Computed values

* Rh2Ge (P-62m, hexagonal): HSE06 density of states within about 0.2 eV of the Fermi energy 0.554 states/eV per atom
* BaMgCu2V2O8 (P-3, trigonal): HSE06 calculated lowest direct bandgap 3.484 eV
* CuInZrSe3 (P21/m, monoclinic): PET-OMat-S (machine-learned potential) Voigt–Reuss–Hill shear modulus 18.61 GPa, Young's modulus (Voigt–Reuss–Hill average) 46.86 GPa, isotropic Poisson ratio (VRH) 0.259, longitudinal wave velocity of the polycrystalline aggregate 3.188 km s⁻¹, transverse sound velocity v_t of the polycrystalline aggregate 1.818 km s⁻¹, θ_D^el 206.0 K
* ZrNb3C2N2 (P3m1, trigonal), same cell size and shape as TaNb3C2N2: HSE06 density of states within about 0.2 eV of the Fermi energy 0.453 states/eV per atom